Formula & Space group & System & Functional & Remark & Result & observed \\
\hline
NiPd3Se8 & C2/m, #12 & two-dimensional crystal, 2 monolayers & r2SCAN+D3(BJ) & - & energy of cleavage 0.66 J m⁻² & - \\
Al3Cu4Ag (11-20) & P3m1, #156 & film thickness 6.8 Å & DFT (PBEsol) & - & average DOS within approximately ±0.2 eV of the Fermi level 0.364 states/eV per atom & - \\
W2SSe3 & Pmm2, #25 & As_Se (site 1 of 3), site fraction 1/12 & r2SCAN+D3(BJ) & doubtful: the moment doesn't fit the electron count, so bands are partly filled on this k-mesh & cell spin magnetic moment 0.679 μ_B; maximum spin magnetic moment on a single atom 0.093 μ_B & - \\
HfPdNiAl & P63mc & neutral Pd-on-Hf antisite, 32-atom cell & HSE12s & - & average DOS within approximately ±0.4 eV of the Fermi level 0.458 states/eV per atom & - \\
CoW2 (100) & I4/mcm, #140 & film thickness 11.8 Å & DFT (PBEsol) & - & surface formation energy 3.82 J m⁻² & - \\
Ti2Mo2Rh & I4/mmm & (110) surface, 6.6 Å film & HSE06 hybrid DFT & - & average DOS within approximately ±0.2 eV of the Fermi level 0.684 states/eV per atom & - \\
Sn2Ni4Sr (101) & I4/mcm, #140 & film thickness 13.7 Å & SG4 & - & electron work function 3.54 eV & - \\
MoLiRbO4 & P63, #173 & - & DFT (PBEsol) & doubtful & hole eff. mass (directional harmonic avg.) 5.230 m_0 & - \\
InPt8 (001) & I4/mmm, #139 & film thickness 5.9 Å & HSE06 hybrid DFT & - & electron work function 5.46 eV & - \\
InMgSr3 (001) & Cmcm, #63 & film thickness 11.5 Å & HISS & - & computed E_g 0.00 eV & - \\
Ti8Si2C3N3 & P-3m1, #164 & - & r2SCAN-L & - & average DOS within approximately ±0.4 eV of the Fermi level 0.335 states/eV per atom & - \\
Zn3Hf2 (001) & Cmcm, #63 & film thickness 8.4 Å & HSE06 hybrid DFT & doubtful: it includes the strain energy of another functional's geometry & surface formation energy 1.74 J m⁻² & - \\
Sn2La9Mg & P4/mmm, #123 & Mg_Sn^{0}, 24-atom host supercell, chemical potentials taken from the elemental phases & r2SCAN meta-GGA & - & defect formation energy 2.01 eV & - \\
InAgTi (100) & C2/m, #12 & film thickness 14.3 Å & r2SCAN meta-GGA & - & total magnetic moment per atom 0.41 μB/atom & - \\
MnGaGe & P4/nmm & - & r2SCAN meta-GGA & - & average DOS within approximately ±0.4 eV of the Fermi level 0.390 states/eV per atom; degree of spin polarisation around E_F 27.06 %; maximum spin magnetic moment on a single atom 2.475 μ_B & ordered moment = 1.66 μB (Cu2Sb type, for Mn, M(I) site) \\
GePTe3 & P21/m & - & r2SCAN+rVV10 & - & D_calc 6.021 g/cm^3; average nearest-neighbor distance 2.723 Å; cell parameter a 6.741 Å; b lattice parameter 3.974 Å; lattice parameter c 10.01 Å; lattice angle β of the conventional cell 90.16 ° & - \\
Pt3TiTe8 & P-3m1, #164 & Ti_Pt^{0} (site 1 of 2), 36-atom supercell & r2SCAN+D3(BJ) & - & mean radial displacement of the defect's first coordination shell (positive outward) 0.067 Å; greatest distance moved by any host atom 0.123 Å & - \\
Sn4S6SeTe & P3m1, #156 & Ta_Sn (site 4 of 4), site fraction 1/16 & rVV10 & - & ΔE_sub -1.65 eV & - \\
AuNiSr3 & C2/m, #12 & - & HSE06 hybrid DFT & doubtful: it includes the strain energy of another functional's geometry & ΔE_f -0.26 eV/atom & - \\
delta-Al3Pd2 & P-3m1, #164 & Ag_Pd, with 3.57% silver & DFT (PBEsol) & - & average DOS within approximately ±0.4 eV of the Fermi level 0.236 states/eV per atom & - \\
MoTa4Nb & P-1, #2 & - & OFR2 & - & average DOS within approximately ±0.4 eV of the Fermi level 1.060 states/eV per atom & - \\
K2SCl4Br2 (101) & I4/m, #87 & film thickness 5.7 Å & MS1 & doubtful: it includes the strain energy of another functional's geometry & surface formation energy 0.07 J m⁻² & - \\
Rb2ZrBr6 & - & (111) film, about 12 Å thick (on the ordered crystal's own axes), with Cs for the outermost Rb & vdW-DF3-opt1 & - & computed min. direct gap 2.731 eV & - \\
GeSi7C7Sn & Pmm2, #25 & C_i^{0}, 32-atom host supercell, chemical potentials taken from the elemental phases & DFT (PBEsol) & doubtful & defect formation energy 3.21 eV & - \\